Computed values

Within r²SCAN, FeMoB (Pnma, #62) is found to have a maximum atomic magnetic moment μ_max of 2.15 μB, a magnetisation μ0M of 0.00 T, an absolute spin polarisation at the Fermi level of 0.0 % and an energy of the lowest non-ferromagnetic order relative to the ferromagnetic state of -56.2 meV per magnetic atom.
Within r2SCANh, BaO (I41md, #109) is found to have a net magnetization of 0.0 Bohr magnetons per atom.
Within optB86b-vdW, LuOCl (P4/nmm, #129) is found to have a D_calc of 7.87 g cm⁻³ and a formation energy ΔEcp relative to the most competing phases of 49 meV per atom.
Within r²SCAN, FeCr2Se4 (Fd-3m) is found to have a magnetisation μ0M of 0.16 T, an absolute spin polarisation at the Fermi level of 100 % and an energy of the lowest non-ferromagnetic order relative to the ferromagnetic state of -22 meV per magnetic atom.
PtGdAs (P63mc, #186) was studied in r²SCAN, where its bulk modulus K equals 117 GPa.
Al3P3N8 (R-3m, #166) was studied in GGA-PBE, where its calculated smallest direct gap equals 0.57 eV.
Hf2Ni21B6 (Fm-3m) was studied in r²SCAN, where its V/N equals 10 Å^3/atom.
YOI (P4/nmm, #129) was studied in r²SCAN, where its D_calc equals 5.20 g cm⁻³, its formation energy ΔEcp relative to the most competing phases equals -107 meV per atom and its atomisation energy per atom equals 5.75 eV atom⁻¹.
Within r2SCAN+D4, Bi2Ge2TeSe4 (P-3m1) is found to have a calculated band gap Eg of 0.9 eV.
Within GGA-PBE, CrCa2N3 (P-1, #2) is found to have an enthalpy of formation of -1.0 eV atom⁻¹.
TlCuAu2S2 (P-31m) was studied in DD-r2SCANH with spin-orbit coupling, where its lowest direct band-to-band transition energy minus band gap in DD-r2SCANH equals 0.15 eV.
Within PBE0, ThBaO3 (Imma, #74) is found to have a calculated smallest direct gap of 5.85 eV, a D_calc of 7.61 g cm⁻³ and a formation energy ΔEcp relative to the most competing phases of 18 meV per atom. When ThBaO3 (phase not stated) is measured, the density is 7.66 g/cm³ (given as specific gravity).
Ti5Se8 (P-3m1, #164) was studied in GGA-PBEsol, where its net magnetization equals 0.1 Bohr magnetons per atom.
Cu3Ti2Zr3H (P63/mcm, #193) was studied in r²SCAN, where its net magnetization equals 0.0 Bohr magnetons per atom.
CaSc2Si2 (I4/mmm) was studied in r²SCAN, where its enthalpy of formation equals -0.5 eV atom⁻¹.
Ru2Fe3F15 (P-1, #2) was studied in r2SCAN+rVV10, where its calculated band gap Eg equals 0.0 eV.